Computed values

We ran transition-state theory on r2SCAN+rVV10 on bis(tert-butylimido)bis(dimethylamido)molybdenum adsorbed on a full inhibitor layer of bis(dimethylamino)dimethylsilane (bound by SiMe2(NMe2)2 + H* → SiC4H12N* + C2H7N; 2.1 per nm²), less one molecule per cell, on non-crystalline SiO2 with 4.1 surface OH groups per square nanometer (1.45 nm² cell) (remark: not checked against measurements; one patch of a glass that a learned potential made; the reference layer relaxed to a lower form; the slab has a lower form; with estimated vibrations) and found that its Arrhenius activation energy of molecular desorption (250 °C) is 0.77 eV, its log10 of the prefactor of molecular desorption in s⁻¹ (250 °C) is 19.7, its log10 of the rate constant of molecular desorption in s⁻¹ (150 °C) is 10.5 and its log10 of the rate constant of molecular desorption in s⁻¹ (250 °C) is 12.3. We ran transition-state theory on optB88-vdW//r2SCAN+rVV10 on RuO4 adsorbed on a full inhibitor layer of trichloro(propyl)silane (bound by Si(nPr)Cl3 + H* → SiC3H7Cl2* + HCl; 2.6 per nm²) on amorphous Si3N4 with 4.3 NH2 and 4.3 NH per nm² (1.16 nm² cell) (remark: not checked against measurements; one patch of a glass that a learned potential made; the slab has a lower form; with estimated vibrations) and found that its Arrhenius activation energy of molecular desorption (250 °C) is 0.42 eV, its log10 of the rate constant of molecular desorption in s⁻¹ (150 °C) is 10.4, its log10 of the rate constant of molecular desorption in s⁻¹ (250 °C) is 11.4 and its log10 of the rate constant of molecular desorption in s⁻¹ (350 °C) is 12.0. We ran transition-state theory on optB88-vdW//r2SCAN+rVV10 on Mo(CO)6 adsorbed on a full inhibitor layer of aniline (bound by aniline → C6H6N* + ½ H2; 2.0 per nm²), less one molecule per cell, on clean (110) surface of tungsten (1.48 nm² cell) (remark: not checked against measurements; the adsorbed molecule has taken so much charge that it has all but reacted; with estimated vibrations) and found that its Arrhenius activation energy of molecular desorption (250 °C) is 4.61 eV, its log10 of the rate constant of molecular desorption in s⁻¹ (150 °C) is -35.5, its log10 of the rate constant of molecular desorption in s⁻¹ (250 °C) is -24.9 and its log10 of the rate constant of molecular desorption in s⁻¹ (350 °C) is -17.8. When RuO4 adsorbed on a full inhibitor layer of thiophene (bound by thiophene → C4H4S*; 2.5 per nm²), less one molecule per cell, on clean (0001) surface of ruthenium (1.57 nm² cell) is calculated with transition-state theory on r2SCAN+rVV10 (remark: not checked against measurements; with estimated vibrations), the Arrhenius activation energy of molecular desorption (250 °C) is 3.95 eV, the log10 of the prefactor of molecular desorption in s⁻¹ (250 °C) is 17.7, the log10 of the rate constant of molecular desorption in s⁻¹ (150 °C) is -29.4, the log10 of the rate constant of molecular desorption in s⁻¹ (250 °C) is -20.3 and the log10 of the rate constant of molecular desorption in s⁻¹ (350 °C) is -14.2. When (diethylamino)trimethylsilane adsorbed on amorphous HfO2 with 6.7 OH per nm² (1.19 nm² cell) is calculated with transition-state theory on rev-vdW-DF2//r2SCAN+rVV10 (remark: not checked against measurements; one patch of a glass that a learned potential made), the Arrhenius activation energy of molecular desorption (250 °C) is 0.81 eV, the log10 of the rate constant of molecular desorption in s⁻¹ (150 °C) is 9.5, the log10 of the rate constant of molecular desorption in s⁻¹ (250 °C) is 11.3 and the log10 of the rate constant of molecular desorption in s⁻¹ (350 °C) is 12.6. We ran transition-state theory on ωB97M-V//r2SCAN+rVV10 on Mo(CO)6 adsorbed on a full inhibitor layer of butylamine (bound by BuNH2 + OH* → C4H10N* + H2O; 3.6 per nm²) on non-crystalline Al2O3 with 7.2 surface OH groups per square nanometer (1.11 nm² cell) (remark: not checked against measurements; one patch of a glass that a learned potential made; the slab has a lower form; with estimated vibrations) and found that its Arrhenius activation energy of molecular desorption (250 °C) is 0.51 eV, its log10 of the rate constant of molecular desorption in s⁻¹ (150 °C) is 10.3, its log10 of the rate constant of molecular desorption in s⁻¹ (250 °C) is 11.5 and its log10 of the rate constant of molecular desorption in s⁻¹ (350 °C) is 12.3. We ran transition-state theory on rev-vdW-DF2//r2SCAN+rVV10 on tricarbonyl(trimethylenemethane)ruthenium adsorbed on clean (110) surface of molybdenum (1.12 nm² cell) (remark: this method missed its lab check on desorption; the adsorbed molecule has a nearly broken bond) and found that its Arrhenius activation energy of molecular desorption (250 °C) is 5.29 eV, its log10 of the rate constant of molecular desorption in s⁻¹ (150 °C) is -42.7, its log10 of the rate constant of molecular desorption in s⁻¹ (250 °C) is -30.7, its log10 of the rate constant of molecular desorption in s⁻¹ (350 °C) is -22.5 and its log10 of the rate constant of molecular desorption in s⁻¹ (450 °C) is -16.6.